DFT results

Compound  Symmetry  Theory  Remark  net magnetization [μ_B/atom]
Al₄Br₃I₃P₂  I-4  PBE0  -  0.00
Al₃Co₂O₈Sc  P2₁  r²SCAN+U  -  0.00
CsGa₃Te₃Th₃  P-31m  r²SCAN+rVV10  -  0.00
pyrochlore Dy₂O₇Pd₂  -  DFT (r2SCAN)  4f moments left out  0.00
BaPt3P2  C2/m  DFT (r2SCAN)  -  0.00
BRh  Pnma  DFT (r2SCAN)  -  0.00
O₁₈Sr₆Ta₅  R-3  DFT (r2SCAN)  -  0.03
AsGaGeO₆  P4₂nm  DFT (r2SCAN)  -  0.00